When CF3COOH adsorbed on W(110), with half a layer of O in threefold hollows (2×1) (coverage 0.88 per nm², intact) is calculated with r²SCAN+rVV10, the shortest O-W bond length between adsorbate and surface is 2.15 Å, the shortest C-W bond length between adsorbate and surface is 2.21 Å, the largest Δd(C-O) on adsorption is 0.233 Å, the largest Δd(C-F) on adsorption is 0.020 Å and the largest Δr(C–C) upon adsorption is -0.011 Å.